DFT results

NaBP₂O₇ [Aem2, No. 39] was studied in r²SCAN, on the structure from r²SCAN+rVV10, where its r2SCAN electronic dielectric constant ε∞ equals 2.13.

BaThP2 [R-3m] was studied in r²SCAN, on the structure from HSE06, where its r2SCAN electronic dielectric constant ε∞ equals 11.34.

NaSnTeI [Pmm2] was studied in r²SCAN, on the structure from r²SCAN+rVV10, where its r2SCAN electronic dielectric constant ε∞ equals 16.04.

Li2CuAlSb2 [P-4m2] was studied in r²SCAN, on the structure from HSE06, where its r2SCAN electronic dielectric constant ε∞ equals 14.88.

Ca₂(CN₂)F₂ [P2₁/m, No. 11] was studied in r²SCAN, on the structure from HSE06, where its r2SCAN electronic dielectric constant ε∞ equals 2.72.